Simulation summary

## amorphous InGaZnO4 of low density (5.24 g/cm³), In atom (bonded to 5 O at 2.10 to 2.19 Å), defect-free, quenched sample 5
DFT (r2SCAN) results
remark: such values missed their lab check, which had only other elements; a learned potential made the glass
quadrupole coupling C_Q of ¹¹⁵In: -148 MHz
field-gradient asymmetry η: 0.89

## amorphous In-Ga oxide (In:Ga = 3:1), In atom (bonded to 5 O and 1 H; to 5 O without the defect; 2.04 Å from the defect) at an O vacancy holding one H (charge +1; as H on metal; the missing O was bonded to 3 In; nearest metals In at 2.0 Å, In at 2.1 Å, In at 2.2 Å, In at 3.7 Å and In at 3.7 Å)
LAK on r2SCAN geometries results
remark: such values missed their lab check, which had only other elements; a learned potential made the glass; the sign means little, as η is near 1
quadrupole coupling C_Q of ¹¹⁵In: -343 MHz

## amorphous In-Ga-Zn oxide (In:Ga:Zn = 1:3:2), In atom (bonded to 5 O; to 6 O without the defect; 2.23 Å from the defect) at an O vacancy (charge +2; the missing O was bonded to 1 In, 1 Ga and 1 Zn; nearest metals In at 2.2 Å, Ga at 2.5 Å, Zn at 2.7 Å, Zn at 3.0 Å and Ga at 3.8 Å)
HSE06 on r2SCAN geometries results
remark: such values missed their lab check, which had only other elements; a learned potential made the glass; includes a lasting rearrangement of the glass
quadrupole coupling C_Q of ¹¹⁵In: -397 MHz

## amorphous indium gallium zinc oxide with an atomic ratio of In:Ga:Zn = 10:1:1, In atom (bonded to 5 O; 3.31 Å from the defect) at an O vacancy holding one H (charge +1; as H on metal; the missing O was bonded to 3 In and 1 Zn; nearest metals In at 2.1 Å, In at 2.2 Å, Zn at 2.4 Å, In at 2.8 Å and In at 3.4 Å)
LAK on r2SCAN geometries results
remark: such values missed their lab check, which had only other elements; a learned potential made the glass
quadrupole coupling C_Q of ¹¹⁵In: 300 MHz

## amorphous indium gallium zinc oxide with an atomic ratio of In:Ga:Zn = 3:2:1, In atom (bonded to 6 O at 2.11 to 2.57 Å), quenched sample no. 2, free of defects
DFT (r2SCAN) results
remark: such values missed their lab check, which had only other elements; a learned potential made the glass
quadrupole coupling C_Q of ¹¹⁵In: 283 MHz
field-gradient asymmetry η: 0.11

## amorphous indium gallium zinc oxide with an atomic ratio of In:Ga:Zn = 5:1:6, In atom (bonded to 4 O and 1 H; to 5 O without the defect; 2.00 Å from the defect) at an O vacancy holding one H (charge -1; as H on metal; the missing O was bonded to 2 In and 2 Zn; nearest metals Zn at 1.9 Å, In at 2.1 Å, In at 2.1 Å, Zn at 2.5 Å and In at 3.2 Å)
LAK on r2SCAN geometries results
remark: such values missed their lab check, which had only other elements; a learned potential made the glass; it may ionize in a larger cell; metals trap two of the electrons, and in HSE06 such forms are almost never as stable as charge +1
quadrupole coupling C_Q of ¹¹⁵In: -250 MHz

## amorphous In-Zn oxide (In:Zn = 2:1), In atom (bonded to 5 O; 3.75 Å from the defect) at interstitial H (charge -1; as H on metal; nearest metals In at 1.9 Å, In at 2.1 Å, In at 3.6 Å, In at 3.7 Å and In at 3.8 Å)
HSE06 on r2SCAN geometries results
remark: such values missed their lab check, which had only other elements; a learned potential made the glass; usually not the lowest form at this charge
quadrupole coupling C_Q of ¹¹⁵In: -312 MHz

## amorphous indium gallium zinc oxide with an atomic ratio of In:Ga:Zn = 4:2:3, In atom (neighbours O at 2.06, 2.06 and 2.11 Å; H at 1.73 Å; nearest metal Zn at 3.17 Å; 1.73 Å from the defect) at an O vacancy holding two H (charge 0; as two H on metals; the missing O was bonded to 4 In; nearest metals In at 2.1 Å, In at 2.2 Å, In at 2.6 Å, In at 2.6 Å and In at 3.3 Å)
HSE06 on r2SCAN geometries results
remark: such values missed their lab check, which had only other elements; a learned potential made the glass; the sign means little, as η is near 1
quadrupole coupling C_Q of ¹¹⁵In: 319 MHz
field-gradient asymmetry η: 0.91

## amorphous InZnO_x (In/Zn = 5/1), In atom (bonded to 5 O; to 6 O without the defect; 2.25 Å from the defect) at an O vacancy (charge +2; the missing O was bonded to 3 In; nearest metals In at 2.0 Å, In at 2.3 Å, In at 2.7 Å, In at 3.2 Å and In at 3.3 Å)
LAK on r2SCAN geometries results
remark: such values missed their lab check, which had only other elements; a learned potential made the glass
quadrupole coupling C_Q of ¹¹⁵In: -139 MHz

## amorphous indium gallium zinc oxide with an atomic ratio of In:Ga:Zn = 2:1:1, In atom (bonded to 5 O; 2.69 Å from the defect) at an O vacancy (charge +2; the missing O was bonded to 3 In and 1 Zn; nearest metals In at 2.2 Å, In at 2.6 Å, Zn at 2.7 Å, In at 2.7 Å and In at 3.3 Å)
LAK on r2SCAN geometries results
remark: such values missed their lab check, which had only other elements; a learned potential made the glass; includes a lasting rearrangement of the glass
quadrupole coupling C_Q of ¹¹⁵In: 239 MHz

## amorphous In-Ga-Zn oxide (In:Ga:Zn = 1:1:4), In atom (with a share of the trapped electrons; neighbours O at 2.14, 2.15, 2.30 and 2.46 Å; nearest metal In at 2.79 Å; 4.9 Å from the defect) at interstitial H (charge -1; as a hydroxyl; nearest metals In at 2.5 Å, Zn at 2.7 Å, Zn at 2.7 Å, Zn at 2.7 Å and Zn at 2.7 Å)
HSE06 on r2SCAN geometries results
remark: such values missed their lab check, which had only other elements; a learned potential made the glass; metals trap two of the electrons, and in HSE06 such forms are almost never as stable as charge +1; includes a lasting rearrangement of the glass
quadrupole coupling C_Q of ¹¹⁵In: 474 MHz
field-gradient asymmetry η: 0.73

## amorphous indium gallium zinc oxide with an atomic ratio of In:Ga:Zn = 3:1:1, In atom (bonded to 5 O; 3.74 Å from the defect) at an O vacancy holding one H (charge -1; as H on metal; the missing O was bonded to 2 In and 1 Zn; nearest metals Ga at 1.1 Å, Zn at 1.8 Å, Zn at 2.0 Å, In at 3.3 Å and Zn at 3.4 Å)
LAK on r2SCAN geometries results
remark: such values missed their lab check, which had only other elements; a learned potential made the glass; it may ionize in a larger cell; metals trap two of the electrons, and in HSE06 such forms are almost never as stable as charge +1
quadrupole coupling C_Q of ¹¹⁵In: 301 MHz

## amorphous InGaO_x (In/Ga = 1/1), In atom (bonded to 7 O; to 6 O without the defect; 3.21 Å from the defect) at interstitial H (charge +1; as a hydroxyl; nearest metals Ga at 2.4 Å, In at 2.7 Å, Ga at 3.0 Å, Ga at 3.0 Å and In at 3.1 Å)
DFT (r2SCAN) results
remark: such values missed their lab check, which had only other elements; a learned potential made the glass
quadrupole coupling C_Q of ¹¹⁵In: -180 MHz
field-gradient asymmetry η: 0.86

## amorphous In-Zn oxide (In:Zn = 1:1), In atom (bonded to 5 O; 2.07 Å from the defect) at an O vacancy (charge +2; the missing O was bonded to 1 In and 3 Zn; nearest metals Zn at 1.9 Å, In at 2.1 Å, Zn at 2.2 Å, Zn at 3.1 Å and Zn at 3.2 Å)
HSE06 on r2SCAN geometries results
remark: such values missed their lab check, which had only other elements; a learned potential made the glass
quadrupole coupling C_Q of ¹¹⁵In: -343 MHz

## amorphous indium gallium zinc oxide with an atomic ratio of In:Ga:Zn = 3:1:2, In atom (bonded to 6 O; to 5 O without the defect; 3.86 Å from the defect) at interstitial H (charge +1; as a hydroxyl; nearest metals Zn at 2.3 Å, Zn at 2.3 Å, Zn at 2.5 Å, In at 2.6 Å and In at 2.7 Å)
DFT (r2SCAN) results
remark: such values missed their lab check, which had only other elements; a learned potential made the glass; the sign means little, as η is near 1
quadrupole coupling C_Q of ¹¹⁵In: 124 MHz
field-gradient asymmetry η: 0.96

## amorphous In-Ga-Zn oxide (In:Ga:Zn = 1:1:2), In atom (bonded to 5 O; 3.34 Å from the defect) at an O vacancy holding one H (charge -1; as H on metal; the missing O was bonded to 1 Ga and 2 Zn; nearest metals Zn at 1.6 Å, Zn at 1.9 Å, Ga at 2.0 Å, Zn at 2.9 Å and Ga at 3.3 Å)
HSE06 on r2SCAN geometries results
remark: such values missed their lab check, which had only other elements; a learned potential made the glass; it may ionize in a larger cell; metals trap two of the electrons, and in HSE06 such forms are almost never as stable as charge +1
quadrupole coupling C_Q of ¹¹⁵In: -321 MHz

## amorphous indium gallium zinc oxide with an atomic ratio of In:Ga:Zn = 2:2:1, In atom (bonded to 5 O at 2.06 to 2.21 Å), quenched sample no. 1, free of defects
r2SCAN with semicore states results
remark: such values missed their lab check, which had only other elements; a learned potential made the glass
quadrupole coupling C_Q of ¹¹⁵In: -238 MHz

## amorphous InGaO_x (In/Ga = 1/2), In atom (with a share of the trapped electrons; neighbours O at 2.13, 2.23, 2.32 and 2.64 Å; nearest metal In at 2.88 Å; 2.04 Å from the defect) at an O vacancy holding one H (charge -1; as H on metal; the missing O was bonded to 4 In; nearest metals In at 2.0 Å, In at 2.1 Å, In at 2.2 Å, In at 2.8 Å and Ga at 3.3 Å)
LAK on r2SCAN geometries results
remark: such values missed their lab check, which had only other elements; a learned potential made the glass; metals trap two of the electrons, and in HSE06 such forms are almost never as stable as charge +1; the sign means little, as η is near 1
quadrupole coupling C_Q of ¹¹⁵In: 270 MHz
field-gradient asymmetry η: 0.85

## amorphous indium gallium zinc oxide with an atomic ratio of In:Ga:Zn = 5:1:3, In atom (bonded to 6 O at 2.12 to 2.48 Å), quenched sample no. 2, free of defects
LAK on r2SCAN geometries results
remark: such values missed their lab check, which had only other elements; a learned potential made the glass
quadrupole coupling C_Q of ¹¹⁵In: -157 MHz

## amorphous indium gallium zinc oxide with an atomic ratio of In:Ga:Zn = 2:3:1, In atom (bonded to 5 O; 3.90 Å from the defect) at an O vacancy holding two H (charge 0; as two H on metals; the missing O was bonded to 1 In and 2 Ga; nearest metals Ga at 1.8 Å, In at 2.1 Å, Ga at 2.5 Å, Zn at 3.3 Å and Ga at 3.4 Å)
LAK on r2SCAN geometries results
remark: such values missed their lab check, which had only other elements; a learned potential made the glass
quadrupole coupling C_Q of ¹¹⁵In: 212 MHz

## amorphous In-Ga-Zn oxide (In:Ga:Zn = 2:1:3), In atom (bonded to 6 O; 2.15 Å from the defect) at an O vacancy (charge +2; the missing O was bonded to 2 In, 1 Ga and 1 Zn; nearest metals In at 2.2 Å, Ga at 2.3 Å, In at 2.3 Å, Zn at 2.9 Å and Zn at 3.4 Å)
HSE06 on r2SCAN geometries results
remark: such values missed their lab check, which had only other elements; a learned potential made the glass; includes a lasting rearrangement of the glass
quadrupole coupling C_Q of ¹¹⁵In: 340 MHz

## amorphous In2O3, In atom (with a share of the trapped electrons; neighbours O at 2.18, 2.25, 2.25 and 2.26 Å; nearest metal In at 3.08 Å; 1.91 Å from the defect) at an O vacancy holding one H (charge -1; as H on metal; the missing O was bonded to 3 In; nearest metals In at 1.8 Å, In at 1.9 Å, In at 2.2 Å, In at 3.5 Å and In at 3.5 Å)
DFT (r2SCAN) results
remark: such values missed their lab check, which had only other elements; a learned potential made the glass; it may ionize in a larger cell; metals trap two of the electrons, and in HSE06 such forms are almost never as stable as charge +1; the sign means little, as η is near 1
quadrupole coupling C_Q of ¹¹⁵In: 208 MHz
field-gradient asymmetry η: 0.87

## amorphous indium gallium zinc oxide with an atomic ratio of In:Ga:Zn = 4:1:1, In atom (bonded to 5 O at 2.05 to 2.30 Å), quenched sample no. 1, free of defects
LAK on r2SCAN geometries results
remark: such values missed their lab check, which had only other elements; a learned potential made the glass
quadrupole coupling C_Q of ¹¹⁵In: 113 MHz